Calculated properties

| crystal | space group | case | theory | remark | result |
|---|---|---|---|---|---|
| amorphous In-Ga-Zn oxide (In:Ga:Zn = 3:2:1) | - | O atom (neighbours Ga at 1.88 Å (which has 4 O), Ga at 1.93 Å (4 O), In at 2.13 Å (6 O); 1.45 Å from the defect) at an O vacancy (charge +2; the missing O was bonded to 1 In and 2 Ga; nearest metals Ga at 1.7 Å, In at 2.3 Å, Ga at 2.9 Å, Ga at 3.0 Å and In at 3.5 Å), 1 eV broadening, energy scale calibrated to ZnO's measured peak | r²SCAN with half a core hole | such values missed their lab check; a learned potential made the glass | oxygen K-edge XAS onset (0.25 Mb cross-section threshold) 532.20 eV; centre of gravity of the oxygen K-edge X-ray absorption spectrum over 528–548 eV 538.57 eV; O K-edge NEXAFS peak position (1st of 2) 534.8 eV; photon energy of O K-edge absorption peak 2 of 2 537.8 eV |
| gallium(III) arsenide | - | tungsten at an interstitial site (W_{i}), charge +1, spin 1/2, about C3v symmetry, nucleus: Ga with 4 As at 2.44 to 2.46 Å, 4.73 Å from the atom with the most spin, mean of 3 alike | r²SCAN on HSE06 geometries | - | N↑ − N↓ in the atom's Voronoi cell 0.004 electrons |
| monoclinic zirconium dioxide | - | titanium on the zirconium site adjacent to an oxygen vacancy (Ti_{Zr}–V_{O}), charge +1, spin 1/2, on the O site with 3 Zr at a mean 2.09 Å, about C1 symmetry, nucleus: O with 2 Zr at 2.00 to 2.12 Å and 1 Ti at 2.11 Å, 2.11 Å from the atom with the most spin | PBEsol on HSE06 geometries | the sign means little, as η is near 1 | eQV_zz/h at the ¹⁷O nucleus 1.54 MHz |
| wurtzite-phase GaN(0001) capacitor with IrO2-terminated SrIrO3(001) top and bottom electrodes shorted together | - | 8 cation layers, ideal cubic perovskite SrIrO3 strained to fit the film, single domain | r²SCAN+rVV10 | not checked against measurements; an electrode reconstructed; an interface reacted | out-of-plane zero-field polarization of the structure at the film center, relative to the layered hexagonal phase 133.3 μC cm⁻²; out-of-plane strain εzz in the middle of the film (vs. bulk at the same in-plane lattice constants) -0.1 % |
| vacant N site near the interface of Si3N4 on both polar faces of GaN | - | interface 1 between GaN (Ga face, (0001)) and amorphous Si3N4, 1.2 Å into the Si3N4 | HSE06 hybrid DFT | one site in one model; a metastable level; the glass itself may hold the carrier; this method missed its lab check | trap energy ET − EV for the +2/+1 transition, with respect to the GaN valence band 0.56 eV |
| [PtBr(H2O)3]⁺ cation in water | - | square-planar geometry, singlet state | ωB97M-V/SMD//B3LYP-D4 with no outer waters | - | IAO charge on Pt 0.81 e; IAO charge q(Br) of the ligand atom -0.50 e; mean IAO partial charge on the H₂O ligands 0.23 e; net atomic charge of the most positive H from IAO population analysis 0.458 e |
| α-cristobalite SiO2(101) with a single-silanol density of 4.9 nm⁻² | - | reaction O-Ge(OMe)3* + H2O → O-Ge(OH)(OMe)2* + MeOH (co-reactant's ligand exchange; following O-H* + Ge(OMe)4 → O-Ge(OMe)3* + MeOH; the grafted Ge is bonded to one O of the surface), computational cell spanning 1.63 nm^2 | r²SCAN+rVV10 | not checked against measurements | adsorption energy prior to reaction (negative values indicate binding) -0.78 eV; E(separated products) − E(separated reactants) 0.13 eV; reaction energy from separated reactants to separated products at the most favorable site found 0.04 eV; ΔE_rxn from separated reactants to products still adsorbed on the surface -0.67 eV; desorption energy of the gaseous byproduct 0.80 eV |
| amorphous In-Ga-Zn oxide (In:Ga:Zn = 2:1:2) | - | O atom (bonded to 2 In, 1 Ga and 1 Zn; 2.75 Å from the defect) at an O vacancy holding one H (charge +1; as H on metal; the missing O was bonded to 1 In, 1 Ga and 1 Zn; nearest metals Ga at 1.7 Å, In at 2.3 Å, Zn at 2.4 Å, In at 3.3 Å and Zn at 3.3 Å) | LAK on r²SCAN geometries | such values missed their lab check; a learned potential made the glass | ¹⁷O quadrupole coupling C_Q (eQV_zz/h) 4.31 MHz |
| aminated monoclinic HfO2(001), with 3.8 bridging NH2 and 3.8 bridging OH per nm² | - | surface Hf atom (bonded to 5 O and N, and to Cl of the adsorbate; 1.2 Å below the adsorbate-free surface's top heavy atom) beside intact adsorbed BCl3, coverage 0.95 per nm² | r²SCAN+rVV10 | the surface is metastable, as it has a lower form | min. Hf-O bond distance 2.07 Å; longest Hf–O bond 2.19 Å; r(Hf-N) 2.17 Å; hafnium–chlorine bond distance to the adsorbate 2.92 Å |
| isolated Zn(ads) at step B (triangular microfacet) of Au(111) | - | - | transition-state theory on RPBE with r²SCAN+rVV10's prefactor | the same calculation in r2SCAN+rVV10 missed its lab check on barriers | on-terrace surface-diffusion hopping rate per path at 25 °C 4.6e+10 s⁻¹ |
| polar orthorhombic (Pca21) Hf0.5Zr0.5O2 | - | (011) film at +2% biaxial strain, one quasi-random Hf16Zr16O64 cell, uniform polarization reversal with the polar and spacer layers swapping roles | HSE06 on r²SCAN+rVV10 geometries | - | calculated energy gap (at the transition state) 5.99 eV |
| zinc(II) oxide | - | gold on the zinc site (Au_{Zn}), orientationally averaged, 1×10²⁰ cm⁻³ defects in the +1 charge state, Au displaced from the lattice site on relaxation, without phonon–carrier scattering | HSE06 (partly with r²SCAN force constants) + T-matrix and Boltzmann transport | the same calculation in r2SCAN missed its lab check on dopants that give free carriers; the defect's scattering is probably a little low | κ_lat(200 K) 39.4 W/(m·K); κ_lat(400 K) 21.7 W/(m·K); κ_lat(600 K) 14.9 W/(m·K) |
| ruthenium metal | P63/mmc | random distribution of Ga on the Ru sublattice, 12.0 for every 100 atomic sites of the perfect crystal | DFT (PBEsol) | - | typical Ga–Ga NN distance 2.75 Å; typical separation of Ga from its nearest Ru neighbour 2.62 Å; typical Ru–Ru NN distance 2.60 Å |
| (100) face of MgO with no preadsorbed species | - | etch step *Mg + *OH + HBr(g) → *Mg-Br + H2O(g) (HBr turning OH into H2O; once the site has reacted with 1 HBr), lateral cell size: 1.41 nm² | rev-vdW-DF2//r²SCAN+rVV10 | not checked against measurements; includes a rearrangement after desorption | desorption energy E_des of the volatile product 0.23 eV |
| HF-mediated Cd–Se bond scission in the CdSe model cluster Cd(OH)(H2O)2-SeH in water | - | 1 M etchant, 3 more waters treated explicitly, bond from the metal to the incoming group forms first | PBE0-D3(BJ)/SMD//B3LYP-D4 | this method missed its lab check; the metal has fewer neighbors than in many solids, so may react far more easily than its film; the metal may hold too few waters; ωB97M-V's barriers on metals are below measured ones | activation free energy at 25 °C (largest rise from the reactants or any earlier minimum) 76.3 kJ mol⁻¹; log10 of the reaction rate per bond in 1/s from the Eyring equation at 25 °C with 1 M etchant -0.6 |
| tantalum hemicarbide | P-3m1 | germanium on the carbon site (Ge_{C}), Δμi ≤ 0 and vacancy E_f ≥ 0 as the only bounds on the rich limits, no limits from other compounds | RPBE on r²SCAN geometries | not checked against measurements | solution energy of Ge under Ta-rich conditions, relative to bulk Ge 3.01 eV; solution energy of Ge under C-rich conditions, relative to bulk Ge 4.99 eV |
| an extra Pb atom in amorphous Si3N4 | - | charge 0, mean over cells' lowest sites | PBEsol on r²SCAN geometries | not checked against measurements; a learned potential made the glass; the guest binds to a flaw of the glass in some cells | insertion energy relative to bulk Pb 1.27 eV |
| an O vacancy near the interface of SiO2 on Si0.5Ge0.5(001) strained to Si | - | 2.0 Å into the amorphous SiO2 from interface 1, total charge +1, reaction: among the atoms of Si-H-Si, a step that breaks Si-H and forms Si-Si and O-H | HSE06 hybrid DFT | one path at one site in one model; the products have a lower arrangement; not checked against measurements | reaction energy 0.96 eV |
| Si(100)-(2×1), with one Cl on each dimer atom | - | etch step (*Ge)SiCl3 + *Si-Cl → *Ge-*Si + SiCl4(g), where the two that stay were already bonded before the step (SiCl4 leaving, with a neighbour's Cl; once the site has reacted with 2 Cl2; Ge in place of two of the site's Si neighbours), 1.18 nm² cell | r²SCAN+rVV10 | this method missed its lab check on barriers; includes the strain of a crowded layer | activation energy Ea 0.39 eV; transition-state energy relative to the adsorbed products 1.19 eV; overall energy barrier, desorption included (largest energy rise from any state to any later state) 0.39 eV |
| the reaction TiCl3* → TiCl2* + Cl* on Si/Ti-terminated Ti5Si3(0001) | - | - | harmonic transition-state theory on rev-vdW-DF2 | this method missed its lab check on barriers; the program warned about an electronic state | log10 k_fwd (s⁻¹) at 200 °C 8.7; log10 k_fwd (s⁻¹) at 300 °C 9.4; log10 k_fwd (s⁻¹) at 400 °C 9.8; log10 of the reverse rate constant in s⁻¹ at 300 °C, per site at unit coverages 4.8 |
| ordered Hf0.5Zr0.5O2 | Pc | carbon on the oxygen site adjacent to scandium on the hafnium site (C_{O}–Sc_{Hf}), polar orthorhombic phase, Hf and Zr in alternate (001) planes, charge +2, spin 1/2, on the O site with 1 Hf and 2 Zr at a mean 2.11 Å, about C1 symmetry, nucleus: Hf with 7 O at 2.02 to 2.30 Å and 1 C at 2.66 Å, 2.66 Å from the atom with the most spin | DD-PBE0 on HSE06 geometries | the isotropic part lacks core polarization | ¹⁷⁷Hf Fermi contact hyperfine interaction 7.45 MHz; ¹⁷⁷Hf anisotropic hyperfine parameter b (A∥ = a + 2b) 0.39 MHz |
| reaction AlH(CH3)2* → Al(CH3)2* + H* on Al-terminated θ-CuAl2(001) precovered with 1.1 iPr-amd per nm² | - | 1.83 nm² cell, iPr-amd: N,N'-diisopropylacetamidinate | rev-vdW-DF2 | this method missed its lab check on clean surfaces' barriers; the clean surface's cell may differ in width | transition-state destabilization relative to the clean surface, both energies referenced to the gas (positive = less stable) 0.02 eV |
| non-crystalline Ta2O5 | - | reaction Ta-O + HCl → Ta-Cl + H-O of one molecule with one Ta-O bond, one bond selected for low ETS, r = 1.89 Å, CN(attacked Ta) = 5 O, CN(leaving O) = 2 Ta, θ(Ta–O–Ta) = 160° | transition-state theory on r²SCAN+rVV10 | not checked against measurements; a learned potential made the glass; rough, as the saddle's unstable mode wasn't resolved; the attacked bond doesn't fully break; a higher saddle may lie on the way; no tunnelling or back reaction | log₁₀(k0/s⁻¹) at 25 °C, with the zero-point term absorbed into the prefactor k0 13.4; log₁₀(k0/s⁻¹) at 400 °C, with the zero-point term absorbed into the prefactor k0 12.9; log₁₀(k0/s⁻¹) at 900 °C, with the zero-point term absorbed into the prefactor k0 12.8 |
| surface step CH2CCH* + O* → CHCCH* + OH* on the (100) face of iridium | - | - | rev-vdW-DF2 | not checked against measurements | reaction energy E_rxn, non-interacting separate adsorbates 0.31 eV |
| aqueous etch step in which acetic acid breaks the Ta-O bond of the Ta2O5 model cluster TaO(OH)2-OTaO(OH)2 | - | 1 M etchant, 3 more waters treated explicitly, bond from the metal to the incoming group forms first | PBE0-D3(BJ)/SMD//B3LYP-D4 | this method missed its lab check; the change with temperature is unreliable; the metal has fewer neighbors than in many solids, so may react far more easily than its film; the metal may hold too few waters; ωB97M-V's barriers on metals are below measured ones; forms with a further bridge, which can be much lower, were left out | log10 of the reaction rate per bond in 1/s from the Eyring equation at 80 °C with 1 M etchant 5.7 |
| decomposition of chemisorbed or physisorbed Hf(NH)I3 to surface-bound Hf(NH)I2 and I on Hf/N-terminated HfN(100) | - | - | harmonic transition-state theory on RPBE//rev-vdW-DF2 | - | log10 k_fwd (s⁻¹) at 200 °C 6.7; log10 k_fwd (s⁻¹) at 300 °C 7.7; log10 k_fwd (s⁻¹) at 400 °C 8.5; log10 of the reverse rate constant in s⁻¹ at 300 °C, per site at unit coverages 9.3 |
| the first transition state in the aqueous cleavage of the Si-Si bond of Si(SiH3)(OH)2-SiH3 (a cluster model of silicon) by HF2⁻ | - | 2 further explicit waters, etchant at 1 mol/L, associative path; at this point: Si-F forms and 2 H transfers | ωB97M-V/SMD//B3LYP-D4 | - | Si(central)–Si(leaving) Wiberg index 0.93; intrinsic atomic orbital partial charge on the central silicon atom 1.10 e; IAO charge on the leaving Si 0.34 e; Wiberg index of the developing Si···F bond 0.12 |
| Al2O3(1-102) (α phase, clean surface) | - | O atom (in C5H7O2; bonded to C, and to Al of the surface; accepting an H bond from O; one of 2 alike) of reacted acetylacetone (enol) (split into C5H7O2 (on Al) and H (on O)), θ = 0.82 nm⁻² | r²SCAN+rVV10 | other products may be lower | r(O-C) 1.29 Å; bond length between adsorbate O and surface Al 1.85 Å; H···A distance as acceptor A in O–H···A 2.09 Å; perpendicular height above the outermost heavy atom of the adsorbate-free substrate 1.5 Å |
| gaseous BMe(NEtMe) | - | name: (ethylmethylamido)(methyl)boron | binary-encounter-Bethe (BEB) theory on G0W0 levels//ωB97X-D3(BJ) | not checked against measurements | electron collisional ionisation rate coefficient in a Maxwellian plasma with kT_e = 2 eV 6.8e-16 m³/s; electron collisional ionisation rate coefficient in a Maxwellian plasma with kT_e = 3 eV 4.2e-15 m³/s; electron collisional ionisation rate coefficient in a Maxwellian plasma with kT_e = 5 eV 2.4e-14 m³/s; electron collisional ionisation rate coefficient in a Maxwellian plasma with kT_e = 10 eV 1.2e-13 m³/s |
| HBr/GaN(10-10) (6.1 molecules nm⁻² adsorbed on the clean surface) | - | in-plane supercell area: 0.99 nm2 | r²SCAN+rVV10 | from a provisional projection | mean ICOHP of the intact N–Ga back bonds before modification, for surface N bonded to 1 H of the added atoms -7.05 eV; ICOHP_avg,after of retained N–Ga back bonds for surface N coordinated by 1 added H -5.64 eV |
| 4H-silicon carbide | - | germanium on the silicon site adjacent to hydrogen at an interstitial site (Ge_{Si}–H_{i}), Si(k) site, total magnetization 1 μ_B (q = 0) and 0 μ_B (q = -1) | HISS + one-dimensional multiphonon theory with HSE06 coupling | one charge is never the lowest (negative U); the pair isn't bound at some charges; such values missed their lab check badly, and real capture can be far faster | direct multiphonon-emission cross section for conduction-band electron capture at 300 K, q = 0 2.5e-19 cm² |
| bare GaP (110) surface | - | reaction NH3(g) → NH2* + H* (dissociative adsorption; NH2 goes to the Ga atom and H to the P atom) at two bonded surface atoms (bare Ga and bare P), computational cell spanning 1.25 nm^2 | r²SCAN+rVV10 | its k-points omit Γ, so the gap may be too wide | highest occupied orbital energy E_HOMO of the unreacted slab (vacuum level at zero) -5.79 eV; slab LUMO energy relative to vacuum before the reaction step -3.92 eV |